Calculated properties

r2SCAN+rVV10//rev-vdW-DF2 gives SiHF$_{3}$* → SiF$_{3}$* + H* on C49 TiSi$_{2}$(021) (Si-terminated, a < c < b setting) (remark: not checked against measurements) a surface reaction energy ΔE, each adsorbate in its own cell of -0.95 eV.
optB88-vdW//r2SCAN+rVV10 gives the reaction HfCl4 → HfCl3* + Cl* at a full inhibitor layer of methanethiol (bound by MeSH → CH3S* + ½ H2; 6.3 per nm²) on bare Ru(0001) surface (1.57 nm² supercell) (remark: not checked against measurements) a reaction energy with the products still adsorbed, referenced to the separated reactants of -0.56 eV.
rev-vdW-DF2 predicts that the reaction Rh(hfac)(CO)2* + O* → Rh(hfac)(CO)* + CO2* on Rh(211) (hfac: hexafluoroacetylacetonate) (remark: this method puts whole depositions too far uphill) has a surface reaction energy ΔE, each adsorbate in its own cell of 0.13 eV.
rev-vdW-DF2//r2SCAN+rVV10 gives the reaction pyrrole → NC4H4* + H* (by N-H scission) on bare Mo(110) surface (1.12 nm² supercell) (remark: not checked against measurements) an energy change from isolated reactants to adsorbed products, surface annealed of -2.65 eV.
rev-vdW-DF2//r2SCAN+rVV10 predicts that the reaction O-H* + SiMe2(nBu)(NMe2) → O-SiMe2(nBu)* + HNMe2 (SiMe2(nBu)(NMe2) = butyl(dimethylamino)dimethylsilane) on amorphous SiO2 with 4.1 OH per nm² (1.45 nm² cell) (remark: not checked against measurements; one patch of a glass that a learned potential made; the gaseous product is hardly bound there; the slab has a lower form) has a reaction energy with the products still adsorbed, referenced to the separated reactants of -1.20 eV.
rev-vdW-DF2 predicts that the reaction Co(acac)* → Co* + acac* on Co(0001) (acac: acetylacetonate) (remark: this method puts whole depositions too far uphill) has a surface reaction energy ΔE, each adsorbate in its own cell of 0.09 eV.
optB88-vdW//rev-vdW-DF2 predicts that the reaction acac* → CH3CCHC(CH3)O* + O* on Si-terminated CoSi2(111) (acac: acetylacetonate) (remark: not checked against measurements) has a surface reaction energy ΔE, each adsorbate in its own cell of -0.12 eV.
RPBE//rev-vdW-DF2 predicts that the decomposition of surface-bound CHCHCHCCCHO to surface-bound CCHCHCCCHO and hydrogen adatom on Ir(211) (remark: not checked against measurements) has a surface reaction energy ΔE, each adsorbate in its own cell of 0.07 eV.
r2SCAN+rVV10 predicts that the reaction O-H* + Hf(NMe2)4 → O-Hf(NMe2)3* + HNMe2 (Hf(NMe2)4 = tetrakis(dimethylamido)hafnium) at a full inhibitor layer of bis(dimethylamino)dimethylsilane (bound by SiMe2(NMe2)2 + H* → SiC4H12N* + C2H7N; 2.0 per nm²), less one molecule per cell, on OH- and NH-terminated β-Si$_{3}$N$_{4}$(0001) (6.0 OH/nm², 6.0 NH/nm²) (1.50 nm² supercell) (remark: not checked against measurements; the slab has a lower form) has a reaction energy with the products still adsorbed, referenced to the separated reactants of -1.82 eV.
r2SCAN+rVV10 predicts that the reaction [C4H10O3Si]H* + MoO2Cl2 → [C4H10O3Si]MoO2Cl* + HCl at a full inhibitor layer of butyltrihydroxysilane (bound by Si(nBu)(OH)3 + OH* → SiC4H11O3* + H2O; 3.6 per nm²), less one molecule per cell, on amorphous Al$_{2}$O$_{3}$ surface with an OH density of 7.2 nm⁻² (1.11 nm² supercell) (remark: not checked against measurements; one patch of a glass that a learned potential made; the reference layer relaxed to a lower form; the slab has a lower form) has a reaction energy with the products still adsorbed, referenced to the separated reactants of -0.39 eV.
RPBE//rev-vdW-DF2 gives the reaction CoCp(CO)* → Co(CO)* + (Cp)* on Co/Si-terminated CoSi(100) (remark: this method puts whole depositions too far uphill) a surface reaction energy ΔE, each adsorbate in its own cell of 0.84 eV.
rev-vdW-DF2 on r2SCAN+rVV10 geometries gives the reaction Si-C + HCl → Si-Cl + H-C of one molecule with one Si-C bond in OSG (SiCOH) with a Si-CH$_{2}$-Si to Si-O-Si ratio of 1:3 (Si$_{32}$C$_{16}$O$_{48}$H$_{32}$ cell) (attack on Si bonded to 2 O and 2 C, cleaving one typical 1.85 Å bond to C that carries 2 H and 2 Si, at 110°, 110° and 111° to that bond) (remark: the same calculation in r2SCAN+rVV10 missed its lab check on reaction energies; the glass is a bond-switching model) an energy of the product minus that of the free molecule plus the empty glass of 0.16 eV.
r2SCAN on r2SCAN+rVV10 geometries predicts that the reaction Ta-O + H2 → Ta-H + H-O of one molecule with one Ta-O bond in vitreous Ta$_{2}$O$_{5}$ (single typical site: bond length 2.02 Å, Ta under attack with 6 O neighbors, departing O with 2 Ta neighbors and a bond angle of 167°) (remark: the same calculation in r2SCAN+rVV10 missed its lab check on reaction energies; a learned potential made the glass; other bonds change too; the search is unsure in glasses with a metal; reducing the cations instead may be far more favourable; the attacked bond doesn't fully break) has an energy of the product minus that of the free molecule plus the empty glass of 1.35 eV.
r2SCAN+rVV10//rev-vdW-DF2 gives the NiSi(010) surface step CHOH(ad) → COH(ad) + H(ad) (Ni/Si-terminated, cell edges b < a < c) (remark: not checked against measurements) a surface reaction energy ΔE, each adsorbate in its own cell of 0.30 eV.
r2SCAN+rVV10 gives the reaction Cl* + H* → HCl(g) (recombinative desorption) at two neighbouring atoms of a step's edge (Si-Cl and Si-H) on otherwise hydrogen-terminated Si(001) 2x1 surface with non-rebonded SB-type steps (4.73 nm² surface cell) (remark: not checked against measurements; its electronic state is in doubt) an energy change of reaction, final state = separated products of 3.11 eV.
r2SCAN on r2SCAN+rVV10 geometries gives the reaction Si-CH3 + HF → Si-F + CH4 of one molecule with one Si-CH3 bond in amorphous hydrogenated silicon carbide (a-SiC:H) containing 42 at.% hydrogen (Si$_{40}$C$_{44}$H$_{60}$ model) (for cleavage of one typical Si–C bond of length 1.86 Å, Si center bound to 4 C, departing C bound to 3 H and 1 Si, angles at C of 107°, 113° and 114° to the bond) (remark: the same calculation in r2SCAN+rVV10 missed its lab check on reaction energies; the glass is a bond-switching model) a reaction energy ΔE (from the isolated molecule and bare glass, byproduct released as gas, negative if favorable) of -1.80 eV.
rev-vdW-DF2 predicts that the reaction Mo(NH)F2* → MoNF2* + H* on Mo/N-terminated β-Mo2N(001) (remark: this method puts whole depositions too far uphill) has a surface reaction energy ΔE, each adsorbate in its own cell of 0.07 eV.
r2SCAN+rVV10 predicts that the reaction Hf(NO3)4 → HfN4O12* (with its ring open) at a full inhibitor layer of acetylacetone (enol) (bound by Hacac → C5H7O2* + ½ H2; 2.7 per nm²) on bare W(110) (1.48 nm² cell) (remark: not checked against measurements; other bonds change too) has a reaction energy with the products still adsorbed, referenced to the separated reactants of -6.86 eV.
optB88-vdW//rev-vdW-DF2 predicts that the decomposition of surface-bound CH$_{2}$C(O)CHNCH$_{2}$O to surface-bound CH$_{2}$C(O)CHNCHO and hydrogen adatom on Cu(111) (remark: not checked against measurements) has a surface reaction energy ΔE, each adsorbate in its own cell of 0.09 eV.
RPBE//rev-vdW-DF2 gives the loss of one H atom from adsorbed CH$_{2}$OH to the Al/Ni-terminated NiAl(110) surface, leaving HCHO* and H* (remark: not checked against measurements) a surface reaction energy ΔE, each adsorbate in its own cell of -0.28 eV.
rev-vdW-DF2//r2SCAN+rVV10 predicts that the reaction [C5H7O2]* + Ru(tmm)(CO)3 → [C5H7O2]Ru(tmm)(CO)2* + CO (Ru(tmm)(CO)3 = tricarbonyl(trimethylenemethane)ruthenium) at a full inhibitor layer of acetylacetone (enol) (bound by Hacac → C5H7O2* + ½ H2; 2.4 per nm²) on bare Pt(111) (1.67 nm² cell) (remark: not checked against measurements) has a reaction energy with the products still adsorbed, referenced to the separated reactants of 0.90 eV and a ΔE$_{r}$ for non-interacting reactants going to non-interacting products of 1.06 eV.
optB88-vdW//r2SCAN+rVV10 predicts that the reaction [C5H7O2]* + Hf(OtBu)4 → OtBu* + [C5H7O2]Hf(OtBu)3* (Hf(OtBu)4 = tetrakis(tert-butoxo)hafnium) at a full inhibitor layer of acetylacetone (enol) (bound by Hacac + OH* → C5H7O2* + H2O; 3.3 per nm²) on amorphous HfO$_{2}$ surface with an OH density of 6.7 nm⁻² (1.19 nm² supercell) (remark: not checked against measurements; a product has no bond to the surface, and might desorb; one patch of a glass that a learned potential made) has a reaction energy with the products still adsorbed, referenced to the separated reactants of -1.20 eV.
r2SCAN+rVV10//rev-vdW-DF2 gives loss of one H atom from adsorbed CH$_{3}$C(CH)CH$_{3}$ to the surface, forming CH$_{3}$C(C)CH$_{3}$* and H*, on Si-terminated TaSi$_{2}$(10-12) (remark: not checked against measurements) a surface reaction energy ΔE, each adsorbate in its own cell of -0.01 eV.